HSE predicts that tetragonal TiIrRhIn (I-4m2) has a V/N of 15.4 Å³/atom.
GGA-PBEsol predicts that orthorhombic Rb2Cu2OSe (Amm2) has a V/N of 27.9 Å³/atom.
LDA gives cubic VCo (Pm-3m) a V/N of 11.3 Å³/atom.
r²SCAN predicts that orthorhombic Mg3ZnCd (Imm2) (pressure: 2 GPa) has a first-shell Mg bond distance (max.) of 3.323 Å and a relative change in volume ΔV/V0 of -3.744 %.
GGA-PBEsol predicts that rhombohedral CdPb3S3Se (R3m) has an elastic stiffness c13 of 49.82 GPa, an elastic stiffness c33 of 89.86 GPa, an elastic stiffness c44 of 34.56 GPa, a Poisson's ratio from the Hill-averaged bulk and shear moduli of 0.324, a speed of sound (longitudinal, polycrystalline) of 3.568 km/s and an isotropic aggregate VS of 1.821 km/s.
GGA-PBEsol predicts that rhombohedral Ag2PbGeCl6 (R3) (remark: doubtful: two programs disagree under PBEsol) has a harmonic average of the effective mass of holes over crystal directions of 2.027 m₀.
HSE gives L21 ZrRu2Sn (remark: doubtful) a computed smallest valence-to-conduction band gap at the same k-point of 0.576 eV.
GGA-PBEsol predicts that rhombohedral Cd2Fe3Si (R-3m) (biaxial ε∥ = +1.6%, (0001) plane) has a lowest zone-center optical phonon frequency (negative if imaginary) of 121.3 cm⁻¹.
PBEsol+SOC predicts that rhombohedral AcRhH6 (R-3m) (biaxial ε∥ = -3%, (0001) plane) has a computed band gap of 1.89 eV.
HSE gives rhombohedral Zr2VFe3 (R-3m) (remark: doubtful) a total magnetic moment per atom of 0.75 μ_B/atom.
LDA predicts that tetragonal WPt (P4/nmm) has a near-Fermi-level density of states (DOS, window half-width ≈ 0.2 eV) of 0.546 states/eV per atom and an average electron speed at the Fermi level of 5.452 10⁵ m/s.
Stillinger-Weber (force field) gives rhombohedral CdZnSe2 (R3m) a V/N of 25.1 Å³/atom.
r²SCAN predicts that Ti2GaGe3 (Amm2) (+1.6% biaxial strain in the (001) plane) has a first-shell Ge bond distance (max.) of 3.218 Å and a strain component in the direction normal to (001) of -0.939 %.
SevenNet-0 (machine-learned potential) gives rhombohedral TiWC2 (R3m) (remark: without LO-TO splitting) a highest Γ-point phonon frequency of 690 cm⁻¹.
r²SCAN gives trigonal YSc4InN6 (P3m1) a computed band gap of 0.78 eV.
EAM (force field) predicts that Ni3Pb (Pm-3m) has a V/N of 16.0 Å³/atom.
BEEF-vdW predicts that cubic Zn6Ag2B (Fm-3m) has a computed band gap of 0.00 eV.
GGA-PBEsol predicts that Ba2GeSe4 (Ama2) (remark: doubtful: two programs disagree under PBEsol) has a harmonic average of the effective mass of holes over crystal directions of 0.602 m₀.
HISS predicts that monoclinic GeSi3 (P2/m) has a computed smallest valence-to-conduction band gap at the same k-point of 1.199 eV.
GFN1-xTB (tight binding) gives CGeSi6 (R3m) a V/N of 19.7 Å³/atom.
LDA (VWN) gives trigonal Sn2SSeTe2 (P3m1) (biaxial ε∥ = +2%, (0001) plane) a near-Fermi-level density of states (DOS, window half-width ≈ 0.2 eV) of 0.355 states/eV per atom.
GGA-PBEsol gives rhombohedral SbInF6 (R-3) a shear modulus (VRH average) of 13.00 GPa, an isotropic Young's modulus in the Voigt–Reuss–Hill (VRH) scheme of 25.83 GPa, an elastic stiffness c11 of 23.93 GPa, an elastic stiffness c12 of -10.85 GPa and an elastic stiffness c13 of 8.48 GPa.
r²SCAN predicts that MnFeO3 (R3) (remark: without LO-TO splitting) has a highest Γ-point phonon frequency of 585 cm⁻¹.
r²SCAN+rVV10 gives rhombohedral Pb2CdSnSe4 (R-3m) a computed smallest valence-to-conduction band gap at the same k-point of 0.421 eV.
r²SCAN predicts that rhombohedral PbMnF6 (R-3m) has a total magnetic moment per atom of 0.38 μ_B/atom.
r²SCAN predicts that Fr2Li3I5 (C2/m) has an average nearest-neighbor distance for iodine atoms of 2.753 Å.
rev-vdW-DF2 predicts that rhombohedral Pb4S6SeTe (R3m) (remark: doubtful: it includes the strain energy of another functional's geometry) has a formation enthalpy of -0.21 eV atom⁻¹.
r²SCAN+rVV10 gives rhombohedral Hf2ZrN2 (R-3m) a V/N of 13.9 Å³/atom.
r²SCAN predicts that tetragonal TiCo2Pt (P4/mmm) (biaxial ε∥ = -2.25%, (001) plane) (remark: doubtful) has a near-Fermi-level density of states (DOS, window half-width ≈ 0.2 eV) of 0.473 states/eV per atom, an average electron speed at the Fermi level of 3.250 10⁵ m/s, a spin polarization near EF of -88.99 %, a maximum spin magnetic moment on a single atom of 1.422 μ_B, a total energy per atom referenced to zero strain of 15.34 meV/atom and an average in-plane stress (tensile positive) of -8.720 GPa.
r²SCAN predicts that orthorhombic Ge3Si7 (Imm2) (uniaxial strain ∥ [010]: -0.5%) has a V/N of 20.8 Å³/atom.
MS0 gives orthorhombic Li4AuNI2 (Immm) a V/N of 20.9 Å³/atom.
LDA predicts that δ-tungsten mononitride (P-6m2) has a near-Fermi-level density of states (DOS, window half-width ≈ 0.4 eV) of 0.504 states/eV per atom.